DFT results

According to r²SCAN on r²SCAN+rVV10 geometries, a Cl atom (in Cl4Mo; bonded to Mo; one of 4 alike) of the adsorbed product of the step N-H* + MoCl5 → N-MoCl4* + HCl on Si3N4(0001) (β phase, NH2: 6.0 nm⁻², NH: 6.0 nm⁻²) (surface coverage 0.67 nm⁻²) (remark: the product may have lower forms) has a ground-state partial charge on Cl from Bader analysis of -0.58 e, a Bader charge on core-ionised Cl, counting the hole's positive charge of 0.06 e, a core-hole-induced increase in the adsorbate's Bader electron count (overestimates CT) of 0.23 and a highest minus lowest initial-state Cl 2p3/2 core-level shift (CLS) among like atoms of 0.10 eV.
According to r²SCAN on r²SCAN+rVV10 geometries, a Cl atom (bonded to 3 Mo of the surface; one of 2 alike) of reacted Cl2 (split into 2 × Cl (on Mo)) on bare Mo(110) (coverage 0.89 per nm²) (remark: other products may be lower) has a ground-state partial charge on Cl from Bader analysis of -0.64 e, a Bader charge on core-ionised Cl, counting the hole's positive charge of -0.12 e and a core-hole-induced increase in the adsorbate's Bader electron count (overestimates CT) of 0.49.
According to r²SCAN on r²SCAN+rVV10 geometries, a Cl atom (bonded to Al; one of 3 alike) of intact adsorbed AlCl3 on α-cristobalite-type SiO2(101) with a surface fluorine concentration of 4.9 × 10¹⁸ atoms m⁻² (surface coverage 0.61 nm⁻²) has a ground-state partial charge on Cl from Bader analysis of -0.79 e, a Bader charge on core-ionised Cl, counting the hole's positive charge of 0.04 e, a core-hole-induced increase in the adsorbate's Bader electron count (overestimates CT) of 0.05 and a highest minus lowest initial-state Cl 2p3/2 core-level shift (CLS) among like atoms of 0.24 eV.
According to r²SCAN on r²SCAN+rVV10 geometries, a Cl atom (in C3H7Cl2Si; bonded to Si; one of 2 alike) of reacted Si(nPr)Cl3 (split into C3H7Cl2Si (on O) and Cl (with no bond to the surface)) on amorphous Al2O3 surface with OH at an areal density of 7.2 nm⁻² (surface coverage 0.90 nm⁻²) (remark: one small patch, and a learned potential made the glass; the surface is metastable, as it has a lower form; other products may be lower) has a ground-state partial charge on Cl from Bader analysis of -0.76 e, a Bader charge on core-ionised Cl, counting the hole's positive charge of 0.02 e and a core-hole-induced increase in the adsorbate's Bader electron count (overestimates CT) of 0.08.
According to r²SCAN on r²SCAN+rVV10 geometries, a Cl atom (bonded to Al and 2 Ru of the surface; one of 2 alike) of reacted NbCl5 (split into Cl3Nb (on Al and Ru) and 2 × Cl (on Al and Ru)) on pristine RuAl(110) (surface coverage 1.00 nm⁻²) (remark: other products may be lower) has a ground-state partial charge on Cl from Bader analysis of -0.61 e, a Bader charge on core-ionised Cl, counting the hole's positive charge of -0.10 e and a core-hole-induced increase in the adsorbate's Bader electron count (overestimates CT) of 0.58.
According to r²SCAN on r²SCAN+rVV10 geometries, a Cl atom (in AlCl2; bonded to Al) of the adsorbed product of the step AlCl3 → AlCl2* + Cl* on clean (111) surface of rhodium (surface coverage 1.01 nm⁻²) (remark: the product may have lower forms) has a ground-state partial charge on Cl from Bader analysis of -0.80 e, a Bader charge on core-ionised Cl, counting the hole's positive charge of -0.04 e and a core-hole-induced increase in the adsorbate's Bader electron count (overestimates CT) of 0.60.
At the r²SCAN on r²SCAN+rVV10 geometries level, a Cl atom (bonded to W; Cl-W 2.26 Å; one of 2 alike) of intact adsorbed WCl5 on Ir(111)-(2×2)-O (θ = 1/4, fcc sites) (surface coverage 0.98 nm⁻²) (remark: a bond of the surface opens) shows a ground-state partial charge on Cl from Bader analysis of -0.43 e, a Bader charge on core-ionised Cl, counting the hole's positive charge of 0.06 e and a core-hole-induced increase in the adsorbate's Bader electron count (overestimates CT) of 0.88.
At the r²SCAN on r²SCAN+rVV10 geometries level, a Cl atom (in ClGe; bonded to Ge) of reacted GeCl4 (split into ClGe (on Ru) and 3 × Cl (on Ru)) on clean (0001) surface of ruthenium (surface coverage 0.99 nm⁻²) (remark: other products may be lower) shows a ground-state partial charge on Cl from Bader analysis of -0.50 e.
At the r²SCAN on r²SCAN+rVV10 geometries level, a Cl atom (in ClOS; bonded to S) of reacted SOCl2 (split into ClOS (on Si) and Cl (on Si)) on hydrogen-passivated Si(100)-2×1 surface with a single H on every dimer atom (surface coverage 0.85 nm⁻²) (remark: other products may be lower) shows a ground-state partial charge on Cl from Bader analysis of -0.28 e.
According to r²SCAN on r²SCAN+rVV10 geometries, a Cl atom (in Cl4Mo; bonded to Mo, and to 2 Ni of the surface) of reacted MoCl5 (split into Cl4Mo (on Ni and Si) and Cl (on Si)) on pristine NiSi(010) in the Pnma setting with b as the smallest lattice parameter (surface coverage 0.89 nm⁻²) (remark: the thin slab distorts; the surface is metastable, as it has a lower form; other products may be lower) has a ground-state partial charge on Cl from Bader analysis of -0.58 e, a Bader charge on core-ionised Cl, counting the hole's positive charge of -0.04 e and a core-hole-induced increase in the adsorbate's Bader electron count (overestimates CT) of 0.62.
At the r²SCAN on r²SCAN+rVV10 geometries level, a Cl atom (bonded to Mo, and to 2 Cu of the surface; one of 2 alike) of intact adsorbed MoOCl4 on clean (111) surface of copper (surface coverage 1.14 nm⁻²) (remark: at best metastable, as a reacted form is lower) shows a ground-state partial charge on Cl from Bader analysis of -0.56 e, a Bader charge on core-ionised Cl, counting the hole's positive charge of -0.04 e and a core-hole-induced increase in the adsorbate's Bader electron count (overestimates CT) of 0.61.
At the r²SCAN on r²SCAN+rVV10 geometries level, a Cl atom (bonded to 3 Co of the surface) of the adsorbed product of the step HfCl4 → HfCl3* + Cl* on clean (0001) surface of cobalt (surface coverage 1.19 nm⁻²) (remark: the product may have lower forms) shows a ground-state partial charge on Cl from Bader analysis of -0.55 e, a Bader charge on core-ionised Cl, counting the hole's positive charge of -0.04 e and a core-hole-induced increase in the adsorbate's Bader electron count (overestimates CT) of 0.58.
According to r²SCAN on r²SCAN+rVV10 geometries, a Cl atom (bonded to Zn; one of 2 alike) of gaseous zinc dichloride (ZnCl2) (isolated gas-phase molecule) has a ground-state partial charge on Cl from Bader analysis of -0.53 e and a Bader charge on core-ionised Cl, counting the hole's positive charge of 0.17 e.
According to r²SCAN on r²SCAN+rVV10 geometries, a Cl atom (in ClH2Si; bonded to Si) of reacted SiH2Cl2 (split into ClH2Si (on O) and Cl (on Ga)) on amorphous InGaZnO4 with 6.9 OH per nm² (coverage 0.86 per nm²) (remark: one small patch, and a learned potential made the glass; the surface is metastable, as it has a lower form; other products may be lower) has a ground-state partial charge on Cl from Bader analysis of -0.76 e, a Bader charge on core-ionised Cl, counting the hole's positive charge of 0.01 e and a core-hole-induced increase in the adsorbate's Bader electron count (overestimates CT) of 0.13.
At the r²SCAN on r²SCAN+rVV10 geometries level, a Cl atom (in Cl3Hf; bonded to Hf; Cl-Hf 2.34 Å; one of 2 alike) of the adsorbed product of the step HfCl4 → HfCl3* + Cl* on bare InP(110) (coverage 0.68 per nm²) (remark: the product may have lower forms) shows a ground-state partial charge on Cl from Bader analysis of -0.61 e, a Bader charge on core-ionised Cl, counting the hole's positive charge of 0.05 e and a core-hole-induced increase in the adsorbate's Bader electron count (overestimates CT) of 0.28.
According to DFT-r2SCAN, an additional Cl atom in a-Ta36Si14N50 (in one cell, at the most stable site, with nearby atoms Ta 2.49, Si 2.63, N 2.67, N 2.73, N 2.74, N 2.78, Ta 2.79, N 2.83, N 2.84, Ta 2.84 Å away) (remark: a learned potential made the glass) has a net Bader charge of the chlorine atom of -0.67 e, an approximate V̄_Cl per atom of 10.8 Å3 and a largest single-atom displacement in the host matrix (species: Ta) of 0.81 Å.
According to r²SCAN on r²SCAN+rVV10 geometries, a Cl atom (in ClH2Si; bonded to Si, and to Ga of the surface) of reacted SiH2Cl2 (split into ClH2Si (on Ga and N) and Cl (on Ga)) on pristine GaN(10-10) (surface coverage 1.01 nm⁻²) (remark: other products may be lower) has a ground-state partial charge on Cl from Bader analysis of -0.71 e, a Bader charge on core-ionised Cl, counting the hole's positive charge of 0.00 e and a core-hole-induced increase in the adsorbate's Bader electron count (overestimates CT) of 0.22.
According to r²SCAN on r²SCAN+rVV10 geometries, a Cl atom (bonded to Al) of intact adsorbed AlCl3 on clean CoSi2(111) surface with Si–Co–Si trilayer termination (surface coverage 0.91 nm⁻²) has a ground-state partial charge on Cl from Bader analysis of -0.79 e, a Bader charge on core-ionised Cl, counting the hole's positive charge of -0.03 e and a core-hole-induced increase in the adsorbate's Bader electron count (overestimates CT) of 0.50.
According to r²SCAN on r²SCAN+rVV10 geometries, a Cl atom (in Cl3Si; bonded to Si; one of 3 alike) of reacted SiCl4 (split into Cl3Si (on O) and Cl (on Hf)) on amorphous HfO2 surface with OH at an areal density of 6.7 nm⁻² (surface coverage 0.84 nm⁻²) (remark: one small patch, and a learned potential made the glass; other products may be lower) has a ground-state partial charge on Cl from Bader analysis of -0.76 e, a Bader charge on core-ionised Cl, counting the hole's positive charge of 0.03 e, a core-hole-induced increase in the adsorbate's Bader electron count (overestimates CT) of 0.13 and a highest minus lowest initial-state Cl 2p3/2 core-level shift (CLS) among like atoms of 0.11 eV.
According to r²SCAN on r²SCAN+rVV10 geometries, a Cl atom (bonded to Si, and to Ti of the surface) of intact adsorbed SiMe3Cl on pristine TiN(100) (surface coverage 0.86 nm⁻²) (remark: at best metastable, as a reacted form is lower) has a ground-state partial charge on Cl from Bader analysis of -0.79 e.
According to r²SCAN on r²SCAN+rVV10 geometries, a Cl atom (bonded to 2 Zr of the surface) of reacted AlCl3 (split into AlCl2 (on O and Zr) and Cl (on Zr)) on clean (-111)-oriented monoclinic ZrO2 surface (surface coverage 0.75 nm⁻²) (remark: other products may be lower) has a ground-state partial charge on Cl from Bader analysis of -0.72 e, a Bader charge on core-ionised Cl, counting the hole's positive charge of 0.01 e and a core-hole-induced increase in the adsorbate's Bader electron count (overestimates CT) of 0.24.
At the r²SCAN on r²SCAN+rVV10 geometries level, a Cl atom (in Cl2HSi; bonded to Si, and to W of the surface) of reacted SiHCl3 (split into Cl2HSi (on W) and Cl (on W)) on clean (110) surface of tungsten (surface coverage 0.88 nm⁻²) (remark: other products may be lower) shows a ground-state partial charge on Cl from Bader analysis of -0.70 e, a Bader charge on core-ionised Cl, counting the hole's positive charge of -0.09 e and a core-hole-induced increase in the adsorbate's Bader electron count (overestimates CT) of 0.65.